First-principles data

amorphous SiO2 with 4.1 OH per nm², NH3 adsorbed on a full inhibitor layer of bis(dimethylamino)dimethylsilane (bound by SiMe2(NMe2)2 + H* → SiC4H12N* + C2H7N; 2.1 per nm²), 1.45 nm² cell; transition-state theory on HSE06-D3(BJ)//r2SCAN+rVV10 (remark: r2SCAN+rVV10 missed its lab check on layers' densities and losses; one patch of a glass that a learned potential made; the slab has a lower form); log10 of the rate constant of molecular desorption in s⁻¹ (150 °C) 12.8
pristine W(110), HfCl4 adsorbed on a full inhibitor layer of 1-hexyne (bound by BuCCH → C6H9* + ½ H2; 5.4 per nm²), less one molecule per cell,, cell footprint 1.48 nm²; transition-state theory on optB88-vdW//r2SCAN+rVV10 (remark: not checked against measurements; with estimated vibrations); log10 of the rate constant of molecular desorption in s⁻¹ (150 °C) 11.9; log10 of the rate constant of molecular desorption in s⁻¹ (250 °C) 12.8